First-principles data

Crystal & Space group & System & Functional & Result & measured \\
\hline
In$_{4}$AlAs$_{5}$ & Cm & (010) slab, 4.3 Å film & PBE & EA 3.6 eV & - \\
orthorhombic tridymite (SiO$_{2}$) & C222$_{1}$ & (110) slab, 4.4 Å film & BKS (force field) & γ$_{surf}$ 1.4 J/m2 & SiO2 (amorphous): mean surface energy = 0.259 J/m² (296 K, heat of solution) \\
In$_{3}$PSb$_{2}$ & P3m1 & point defect Te$_{\mathrm{Sb}}$ (site 1 of 2), 1 in 8 & PBEsol & ΔE$_{sub}$ -0.1 eV & - \\
cassiterite (SnO$_{2}$) & - & (001) slab, 6.5 Å film & PBE & average nearest-neighbor distance 2.009 Å; vertical distance between the film's topmost and bottommost nuclei 5.181 Å; smallest interatomic separation 1.991 Å & - \\
GeO & P4/nmm & - & rVV10 & volume 15 A^3/atom & - \\
SnGe & R$\bar{3}$m & (0001) slab, 14.4 Å film, hydrogen-capped & LDA & ionization potential 4.3 eV & - \\
Mg$_{3}$STe$_{2}$ & P3m1 & (11$\bar{2}$0) slab, 6.5 Å film & PBEsol & ionization potential 5.7 eV & - \\
α-quartz BeF$_{2}$ & - & (0001) slab, 12.2 Å film & PBEsol & γ$_{surf}$ 0.9 J/m2 & - \\
half-Heusler IrMnSb & F$\bar{4}$3m & point defect Sb$_{\mathrm{i}}^{×}$, 24-atom cell & PBEsol & mean density of states in a window of roughly ±0.4 eV centred on E$_{F}$ 0.481 states/eV per atom; DOS spin polarization near E$_{F}$ 25.63 %; total spin magnetic moment of the cell 27.98 μ_B; largest on-site spin moment 3.525 μ_B & - \\
Sb$_{2}$SSeI$_{2}$ & Pmn2$_{1}$ & point defect Mg$_{\mathrm{Sb}}$ (3-fold site), 1 in 8 & PBE+D3(BJ) & calculated largest gap near E$_{F}$ 1.431 eV; calculated occupied-unoccupied gap 0.000 eV & - \\
MgZnO$_{2}$ & R$\bar{3}$m & - & rigid-ion Morse (force field) & volume 9 A^3/atom & - \\
W$_{6}$C$_{5}$ & C2/m & (110) slab, 13.1 Å film & PET-OMat-S (machine-learned potential) & γ$_{surf}$ 1.8 J/m2 & - \\